Task: estimate the scalar-relativistic CCSD(T) result for a neutral Se atom interacting with a neutral Zr atom in vacuum (lowest-lying state found, central collision (b = 0), energy in the centre-of-mass frame) (remark: not checked against measurements).
Answer: internuclear separation at closest approach for E = 3000 eV 0.4447 angstrom

Q: What does optB88-vdW//rev-vdW-DF2 give for the (110) surface of PtSi [Pnma] (outer planes as cut: Pt2/Si/Si/Pt at depths of 0.0/0.6/1.0/1.5 Å, axes: 5.7 × 3.6 × 6.0 Å) (remark: not checked against measurements)?
A: The surface formation energy (at mid-range chemical potentials) is 1.57 J/m².